formula & symmetry & functional & result \\
\hline
InMnI$_{3}$ & C2/m, #12 & optB88-vdW & net magnetic moment μ 1.00 μB per atom \\
Ir$_{3}$PtAl$_{4}$ & R$\bar{3}$m, #166 & PET-OMat-S (machine-learned potential) & E$_{form}$ -0.90 eV/atom \\